First-principles data

| Crystal | System | Method | Remark | Conduction-band offset from the electrode Fermi level (P away from the interface) [eV] | Electron Schottky barrier height with polarization pointing toward the interface [eV] | Hole injection barrier at the electrode from which the polarization points away [eV] | Hole Schottky barrier height with polarization pointing toward the interface [eV] |
|---|---|---|---|---|---|---|---|
| parallel-plate capacitor of wurtzite-type AlN(0001) with both Pd(111) plates grounded | single-domain film of 8 cation layers, abrupt interfaces, fcc-Pd coherently strained to the film | r2SCAN+rVV10 | the same calculation in HSE06 missed its lab check | 3.61 | 3.23 | 1.31 | 1.68 |
| a shorted capacitor of tetragonal (P4mm) KNbO3 (001) between Al(001) electrodes | 17 cation planes thick, ending in NbO2, fcc Al strained to fit the film, abrupt single-domain model | LDA on r2SCAN+rVV10 geometries | the same calculation in HSE06 missed its lab check; sensitive to the k-mesh; carriers spilled into the film in r2SCAN+rVV10, so barriers and fields reflect a pinned band edge, not the interface | -0.39 | -0.36 | 1.91 | 1.88 |
| tetragonal (P4mm) KNbO3(001) sandwiched between LaO-terminated LaNiO3(001) electrodes under short-circuit conditions | 17-cation-layer film, NbO2 termination, LaNiO3 (cubic perovskite) strained to the film lattice, abrupt monodomain model | spin-polarized r2SCAN+rVV10 on geometries relaxed without spin | the same calculation in HSE06 missed its lab check; sensitive to the k-mesh; carriers spilled into the film in r2SCAN+rVV10, so barriers and fields reflect a pinned band edge, not the interface; rough, as the potential in the film isn't linear | -0.34 | -0.36 | 2.31 | 2.32 |
| MoN(0001)/w-AlN(0001)/MoN(0001) junction in short circuit with N termination of both electrodes | 8-cation-plane slab, MoN in the NiAs structure epitaxially strained to the slab, atomically abrupt contacts, no domain walls | LDA on r2SCAN+rVV10 geometries | the same calculation in HSE06 missed its lab check; an electrode reconstructed | 2.77 | 3.46 | 1.57 | 0.88 |
| shorted MIM structure with TiC(001) plates and a (001)-oriented P4mm KNbO3 insulator | 16 cation planes thick, ending in NbO2 below and KO above, rock-salt TiC strained to fit the film, abrupt single-domain model, polarized away from the top interface | PBEsol on r2SCAN+rVV10 geometries | the same calculation in HSE06 missed its lab check; the electrode is strained by up to 8.1%; sensitive to the k-mesh; carriers spilled into the film in r2SCAN+rVV10, so barriers and fields reflect a pinned band edge, not the interface | 0.07 | -0.46 | 1.46 | 2.00 |
| polar Pca2_1 ZrO2(001) slab between the (111) faces of two silver electrodes shorted together | MFM stack with abrupt interfaces, single-domain FE of 8 cation layers, FCC silver strained to the FE lattice, P counted from nonpolar cubic fluorite | RPBE on r2SCAN+rVV10 geometries | the same calculation in HSE06 missed its lab check; the electrode is strained by up to 5.3% | 1.82 | 1.68 | 2.19 | 2.33 |
| polar Pca2_1 Hf0.5Zr0.5O2(001) slab between the (110) faces of two tungsten electrodes shorted together | single-domain ordered-alloy slab with 6 cation planes, bcc tungsten strained to fit it, atomically abrupt interfaces, polarization measured from the cubic fluorite structure | RPBE on r2SCAN+rVV10 geometries | the same calculation in HSE06 missed its lab check; the film is so thin that its interfaces distort its middle | 1.40 | 1.63 | 2.79 | 2.56 |
| parallel-plate capacitor of wurtzite-type AlN(0001) with both Ta(111) plates grounded | 8 cation monolayers, single-domain state, abrupt contacts to body-centred cubic Ta strained onto the film | PBEsol on r2SCAN+rVV10 geometries | the same calculation in HSE06 missed its lab check; an electrode reconstructed | 2.09 | 2.16 | 2.13 | 2.07 |
| short-circuited CoSi2(001)/AlN(0001)/CoSi2(001) capacitor with a wurtzite film and Co-terminated electrodes | monodomain film of 8 cation layers, CoSi2 in the fluorite structure strained to match it, abrupt interfaces | spin-polarized r2SCAN+rVV10 on geometries relaxed without spin | the same calculation in HSE06 missed its lab check; an electrode reconstructed | 3.59 | 2.18 | 1.30 | 2.71 |
| tetragonal (P4mm) PbTiO3(001) sandwiched between SrO-terminated SrRuO3(001) electrodes under short-circuit conditions | 17 cation planes thick, ending in TiO2, cubic perovskite SrRuO3 strained to fit the film, abrupt single-domain model, with Hf in place of all the outermost cations at its top interface, polarized toward the top interface | PBEsol with a finer k-mesh on r2SCAN+rVV10 geometries | the same calculation in HSE06 missed its lab check; sensitive to spin; a band edge is near the Fermi level in r2SCAN+rVV10, so carriers may spill into the film | 1.30 | -0.04 | 0.31 | 1.65 |
| tetragonal (P4mm) KNbO3(001) sandwiched between short-circuited Pt(001) electrodes | 17 cation planes thick, ending in NbO2, fcc Pt strained to fit the film, abrupt single-domain model | PBEsol on r2SCAN+rVV10 geometries | the same calculation in HSE06 missed its lab check; sensitive to the k-mesh; carriers spilled into the film in r2SCAN+rVV10, so barriers and fields reflect a pinned band edge, not the interface | -0.02 | -0.49 | 1.57 | 2.04 |
| ferroelectric orthorhombic (Pca2_1) HfO2(001) sandwiched between short-circuited Si-terminated NiSi2(001) electrodes | 8 cation layers thick, fluorite-type NiSi2 strained to match the film, abrupt interfaces, single domain, polarization relative to cubic fluorite | PBEsol on r2SCAN+rVV10 geometries | the same calculation in HSE06 missed its lab check; the electrode is strained by up to 6.7%; an electrode reconstructed | 1.52 | 1.35 | 2.83 | 3.01 |
| short-circuited CoAl(001)/AlN(0001)/CoAl(001) capacitor with a wurtzite film and Co-terminated electrodes | 8-cation-plane slab, CoAl in the CsCl structure epitaxially strained to the slab, atomically abrupt contacts, no domain walls | PBEsol with a finer k-mesh on r2SCAN+rVV10 geometries | the same calculation in HSE06 missed its lab check | 2.66 | 2.12 | 1.54 | 2.09 |
| short-circuited VN(111)/AlN(0001)/VN(111) capacitor with a wurtzite film and V-terminated electrodes | 8 cation layers, mismatch taken up by straining the rock-salt VN, abrupt interfaces, no domain walls | RPBE on r2SCAN+rVV10 geometries | the same calculation in HSE06 missed its lab check; the electrode is strained by up to 5.6%; an electrode reconstructed | 1.33 | 2.60 | 3.05 | 1.78 |
| short-circuited TiC(111)/AlN(0001)/TiC(111) capacitor with a wurtzite film and Ti-terminated electrodes | 8 cation layers, mismatch taken up by straining the rock-salt TiC, abrupt interfaces, no domain walls | RPBE on r2SCAN+rVV10 geometries | the same calculation in HSE06 missed its lab check | 1.77 | 2.53 | 2.60 | 1.83 |
| a shorted capacitor of wurtzite Al0.67Sc0.33N (0001) between Al(111) electrodes | 8 cation planes thick, ordered alloy with zigzag chains of the rarer cation, fcc Al strained to fit the film, abrupt single-domain model, with 1/3 N added for each outermost cation at its top interface, polarized away from the top interface | RPBE on r2SCAN+rVV10 geometries | the same calculation in HSE06 missed its lab check; an electrode reconstructed | 0.73 | 0.99 | 2.29 | 2.03 |